Simulation summary

We ran LAK on r²SCAN geometries on an O atom (bonded to 3 In and 1 Ga; 3.44 Å from the defect) at interstitial H (charge -1; as H on metal; nearest metals In at 2.0 Å, In at 2.0 Å, Ga at 3.0 Å, Ga at 3.2 Å and In at 3.5 Å) in amorphous In-Ga mixed oxide with a molar In-to-Ga ratio of 2:1 (remark: such values missed their lab check; a learned potential made the glass; usually not the lowest form at this charge; includes a lasting rearrangement of the glass) and found that its NQCC C_Q for ¹⁷O is -3.43 MHz.
When an O atom (bonded to 4 Zn; 2.62 Å from the defect) at interstitial H (charge -1; as a hydroxyl; nearest metals Zn at 2.4 Å, Zn at 2.5 Å, Zn at 2.5 Å, Zn at 2.5 Å and In at 3.1 Å) in amorphous In-Zn mixed oxide with a molar In-to-Zn ratio of 1:2 is calculated with LAK on r²SCAN geometries (remark: such values missed their lab check; a learned potential made the glass; it may ionize in a larger cell; metals trap two of the electrons, and in HSE06 such forms are almost never as stable as charge +1; includes a lasting rearrangement of the glass), the NQCC C_Q for ¹⁷O is -3.05 MHz.
When an O atom (bonded to 2 In and 2 Zn at 2.03 to 2.15 Å) in amorphous oxide with a metal composition of In:Ga:Zn = 2:1:3 (no defects, quench #5) is calculated with DFT-r2SCAN (remark: such values missed their lab check; a learned potential made the glass), the NQCC C_Q for ¹⁷O is 2.19 MHz and the asymmetry parameter η of the electric field gradient tensor is 0.35.
When an O atom (bonded to 2 Ga and 1 Zn; 2.93 Å from the defect) at an O vacancy (charge 0; the missing O was bonded to 2 Ga and 1 Zn; nearest metals Ga at 1.5 Å, Ga at 1.6 Å, Zn at 2.4 Å, Zn at 3.1 Å and Ga at 3.2 Å) in amorphous Ga-Zn oxide (Ga:Zn = 2:1) is calculated with DFT-r2SCAN (remark: such values missed their lab check; a learned potential made the glass), the NQCC C_Q for ¹⁷O is 3.02 MHz and the asymmetry parameter η of the electric field gradient tensor is 0.65.
We ran DFT-r2SCAN on an O atom (neighbours Zn at 1.96 Å (which has 4 O), Zn at 1.99 Å (3 O), In at 2.11 Å (5 O), In at 2.46 Å (6 O); 3.05 Å from the defect) at interstitial H (charge -1; as H on metal; nearest metals Zn at 1.6 Å, Zn at 1.7 Å, Ga at 3.0 Å, Ga at 3.1 Å and Zn at 3.6 Å) in amorphous oxide with a metal composition of In:Ga:Zn = 1:1:4 (remark: such values missed their lab check; a learned potential made the glass; usually not the lowest form at this charge) and found that its NQCC C_Q for ¹⁷O is 1.82 MHz and its asymmetry parameter η of the electric field gradient tensor is 0.64.
When an O atom (bonded to 1 Ga and 3 Zn at 1.87 to 2.03 Å) in amorphous Ga-Zn mixed oxide with a molar Ga-to-Zn ratio of 1:1 (no defects, quench #5) is calculated with HSE06 on r²SCAN geometries (remark: such values missed their lab check; a learned potential made the glass), the NQCC C_Q for ¹⁷O is -1.26 MHz.
We ran LAK on r²SCAN geometries on an O atom (bonded to 1 In and 3 Zn; 3.43 Å from the defect) at interstitial H (charge -1; as H on metal; nearest metals In at 2.0 Å, In at 2.1 Å, In at 2.8 Å, In at 3.0 Å and Zn at 3.0 Å) in amorphous In-Zn mixed oxide with a molar In-to-Zn ratio of 2:1 (remark: such values missed their lab check; a learned potential made the glass; usually not the lowest form at this charge; includes a lasting rearrangement of the glass) and found that its NQCC C_Q for ¹⁷O is 2.26 MHz.
We ran HSE06 on r²SCAN geometries on an O atom (bonded to 1 In, 1 Ga and 1 Zn at 1.84 to 2.26 Å) in amorphous oxide with a metal composition of In:Ga:Zn = 1:4:1 (no defects, quench #5) (remark: such values missed their lab check; a learned potential made the glass) and found that its NQCC C_Q for ¹⁷O is 5.31 MHz.
We ran DFT-r2SCAN on an O atom (bonded to 3 Ga; 2.93 Å from the defect) at an O vacancy with one H 2.1 Å away (charge -1; as H on metal; the missing O was bonded to 3 Ga; the metals nearest to the vacant site are Ga at 1.5 Å, Ga at 1.6 Å, Ga at 2.1 Å, Ga at 3.2 Å and Zn at 3.3 Å) in amorphous Ga-Zn mixed oxide with a molar Ga-to-Zn ratio of 5:1 (remark: such values missed their lab check; a learned potential made the glass; metals trap two of the electrons) and found that its NQCC C_Q for ¹⁷O is 6.23 MHz and its asymmetry parameter η of the electric field gradient tensor is 0.44.
We ran HSE06 on r²SCAN geometries on an O atom (bonded to 1 In and 2 Ga; 3.54 Å from the defect) at an O vacancy (charge 0; the missing O was bonded to 2 In and 1 Ga; nearest metals In at 1.8 Å, Ga at 1.8 Å, In at 2.5 Å, Ga at 3.6 Å and Ga at 3.6 Å) in amorphous In-Ga oxide (In:Ga = 1:2) (remark: such values missed their lab check; a learned potential made the glass) and found that its NQCC C_Q for ¹⁷O is 5.14 MHz.
When an O atom (bonded to 2 In and 1 Zn; 3.60 Å from the defect) at an O vacancy (charge 0; the missing O was bonded to 4 In; nearest metals In at 2.0 Å, In at 2.1 Å, In at 2.5 Å, In at 2.7 Å and Ga at 3.4 Å) in amorphous oxide with a metal composition of In:Ga:Zn = 4:1:1 is calculated with HSE06 on r²SCAN geometries (remark: such values missed their lab check; a learned potential made the glass), the NQCC C_Q for ¹⁷O is 4.18 MHz.
We ran DFT-r2SCAN on an O atom (bonded to 1 In and 3 Zn; to 1 In and 2 Zn without the defect; 3.02 Å from the defect) at an O vacancy (charge 0; the missing O was bonded to 1 In and 3 Zn; nearest metals In at 1.5 Å, Zn at 1.9 Å, Zn at 2.2 Å, Zn at 2.9 Å and Zn at 3.3 Å) in amorphous In-Zn mixed oxide with a molar In-to-Zn ratio of 1:1 (remark: such values missed their lab check; a learned potential made the glass) and found that its NQCC C_Q for ¹⁷O is -3.33 MHz and its asymmetry parameter η of the electric field gradient tensor is 0.41.
When an O atom (bonded to 3 Ga at 1.85 to 1.92 Å) in amorphous Ga2O3 (defect-free, quenched sample 5) is calculated with DFT-r2SCAN (remark: such values missed their lab check; a learned potential made the glass), the NQCC C_Q for ¹⁷O is 5.73 MHz and the asymmetry parameter η of the electric field gradient tensor is 0.60.
When an O atom (bonded to 3 In and 1 Ga; 3.71 Å from the defect) at an O vacancy with one H 3.9 Å away (charge -1; as H on metal; the missing O was bonded to 1 In and 2 Ga; the metals nearest to the vacant site are In at 1.4 Å, Ga at 1.7 Å, Zn at 2.2 Å, Ga at 2.8 Å and Zn at 3.6 Å) in amorphous In-Ga-Zn oxide (In:Ga:Zn = 1:2:1) is calculated with HSE06 on r²SCAN geometries (remark: such values missed their lab check; a learned potential made the glass; metals trap two of the electrons, and in HSE06 such forms are almost never as stable as charge +1; the sign means little, as η is near 1), the NQCC C_Q for ¹⁷O is 2.35 MHz.
We ran LAK on r²SCAN geometries on an O atom (bonded to 2 Ga and 1 Zn; to 1 Ga and 3 Zn without the defect; 3.47 Å from the defect) at an O vacancy holding one H (charge +1; as H on metal; the missing O was bonded to 1 Ga and 3 Zn; nearest metals Zn at 1.7 Å, Zn at 2.3 Å, Zn at 2.5 Å, Zn at 2.6 Å and Ga at 3.3 Å) in amorphous Ga-Zn oxide (Ga:Zn = 1:2) (remark: such values missed their lab check; a learned potential made the glass; includes a lasting rearrangement of the glass) and found that its NQCC C_Q for ¹⁷O is 2.21 MHz.
We ran DFT-r2SCAN on an O atom (bonded to 2 In, 1 Ga and 1 Zn; 3.47 Å from the defect) at an O vacancy (charge 0; the missing O was bonded to 2 In and 1 Ga; nearest metals In at 1.6 Å, Ga at 1.7 Å, In at 2.4 Å, Zn at 3.3 Å and In at 3.6 Å) in amorphous oxide with a metal composition of In:Ga:Zn = 5:1:6 (remark: such values missed their lab check; a learned potential made the glass; it may ionize in a larger cell) and found that its NQCC C_Q for ¹⁷O is 1.83 MHz and its asymmetry parameter η of the electric field gradient tensor is 0.89.